First-principles data

When a tin atom occupying an aluminum lattice site (site 1 of 2) in MgZr12Al3 (P4/mmm) (substituted fraction x = 1/6) is calculated with DFT-PBEsol, the density of electronic states g(E) within roughly 0.4 eV on either side of the Fermi level is 0.933 states/eV per atom.
When a silver atom occupying a nickel lattice site in Ca2Ni6GeC (R-3m) (substituted fraction x = 1/24) is calculated with v2-sregTM, the density of electronic states g(E) within roughly 0.4 eV on either side of the Fermi level is 0.529 states/eV per atom.
When TiNi2CuAl2 (Amm2) is calculated with HLE17, the density of electronic states g(E) within roughly 0.4 eV on either side of the Fermi level is 0.739 states/eV per atom.
When a tantalum atom occupying a niobium lattice site (site 3 of 6) in HfNb6MoN8 (Pmm2) (substituted fraction x = 1/12) is calculated with HISS, the density of electronic states g(E) within roughly 0.4 eV on either side of the Fermi level is 0.128 states/eV per atom.
We ran r2SCAN+SOC on a tungsten atom occupying a zirconium lattice site in Hf2ZrC3 (P-1) (substituted fraction x = 1/4) and found that its density of electronic states g(E) within roughly 0.4 eV on either side of the Fermi level is 0.178 states/eV per atom.
We ran hybrid DFT (HSE06) on neutral interstitial zinc in Zr4Zn2In5 (P2/m) (33 atoms/cell) and found that its density of electronic states g(E) within roughly 0.4 eV on either side of the Fermi level is 0.258 states/eV per atom.
When neutral interstitial hydrogen in Ba2YAg3Bi4 (P-4m2) (30 atoms/cell) is calculated with DFT (r2SCAN), the density of electronic states g(E) within roughly 0.4 eV on either side of the Fermi level is 0.303 states/eV per atom.
When Ru2Zn11In (C2) (far pair) is calculated with optB88-vdW, the density of electronic states g(E) within roughly 0.4 eV on either side of the Fermi level is 0.381 states/eV per atom.